{"formula": "Au (gold)", "sg": "R-3m", "xc": "RPA@r²SCAN", "ΔE vs. FCC [meV atom⁻¹]": 19.32}